Computed values

According to r²SCAN+D4, YCBr [C2/m] has a modulus of elasticity in shear of 14 GPa and a Young's modulus (Y) of 37 GPa. At the r²SCAN level, Ga11Ti2V11O48 (gallium titanium vanadium oxide) [P1] shows a modulus of elasticity in shear of 82 GPa and a Young's modulus (Y) of 212 GPa. At the r²SCAN+D4 level, PtS2 [R-3m] shows a modulus of elasticity in shear of 26 GPa and a Young's modulus (Y) of 65 GPa. According to r²SCAN, V3B7 (vanadium boride) [P6/m] has a modulus of elasticity in shear of 244 GPa and a Young's modulus (Y) of 565 GPa. At the r²SCAN level, Cr3MoO6 (chromium molybdenum oxide) [R3] shows a modulus of elasticity in shear of 94 GPa and a Young's modulus (Y) of 248 GPa. According to r²SCAN, RhTe3 (rhodium telluride) [Im-3] has a modulus of elasticity in shear of 17 GPa and a Young's modulus (Y) of 48 GPa. According to r²SCAN+rVV10, lithium indium telluride (LiInTe2) [Pna21] has a modulus of elasticity in shear of 11 GPa and a Young's modulus (Y) of 30 GPa. At the r²SCAN+rVV10 level, HgGeSe [P21/m] shows a modulus of elasticity in shear of 11 GPa and a Young's modulus (Y) of 30 GPa.